{"formula": "cerium aluminum silicide (Ce2AlSi3)", "sg": "Imm2", "xc": "DFT (PBEsol)", "base-10 logarithm of the Kondo temperature in K": 1.9, "empty-shell (4f⁰) fraction of cerium in the Kondo model [%]": 3, "energy-averaged 4f-shell hybridization (−3 eV ≤ E − EF ≤ 0) [meV]": 77}
{"formula": "intermetallic Ce2In5Bi", "sg": "I4/mmm", "xc": "DFT (PBEsol)", "base-10 logarithm of the Kondo temperature in K": 1.7, "empty-shell (4f⁰) fraction of cerium in the Kondo model [%]": 2, "energy-averaged 4f-shell hybridization (−3 eV ≤ E − EF ≤ 0) [meV]": 69}